Calculated properties

monoclinic AsTaO4 (Pc) by DFT (PBEsol) -> formation energy from the elements -2.18 eV/atom